Computed values

Calculations on the reaction [C4H9O3P]H* + Hf(NMe2)4 → [C4H9O3P]Hf(NMe2)3* + HNMe2 (Hf(NMe2)4 = tetrakis(dimethylamido)hafnium) at a full inhibitor layer of butylphosphonic acid (bound by BuPO3H2 + OH* → PC4H10O3* + H2O; 0.7 per nm²) on methylated a-SiO2 (SiOCH model) with 2.8 Si-CH3 and 1.4 OH per nm² (at a gas pressure of 10 Pa, in a 1.45 nm² simulation cell) with transition-state theory on ωB97M-V//r²SCAN+rVV10 (remark: not checked against measurements; from a constrained structure, not a true saddle; one patch of a glass that a learned potential made; the slab may have a lower form; with estimated vibrations) yield a log10 of the net turnover frequency in s⁻¹ at 150 °C, neglecting competing reactions of 4.1, a log10 of the net turnover frequency in s⁻¹ at 250 °C, neglecting competing reactions of 3.6 and a log10 of the net turnover frequency in s⁻¹ at 350 °C, neglecting competing reactions of 2.3.